Calculated properties

We ran rev-vdW-DF2 on the decomposition of surface-bound SiHCl to surface-bound SiH and chlorine adatom on Ru(0001) (remark: not checked against measurements) and found that its ΔE of reaction with adsorbates at infinite separation is -0.48 eV.